{"compound": "LiVS2", "space_group": "R-3m", "method": "an independent-particle absorption spectrum (r2SCAN+rVV10, shifted to HSE06's gap)", "photovoltaic efficiency limit for an absorber thickness of 30 nm [%]": 22.4, "computed optical absorption edge minus bandgap [eV]": 0.07, "refractive-index anisotropy at 589 nm": 1.120, "real refractive index (589 nm)": 2.69}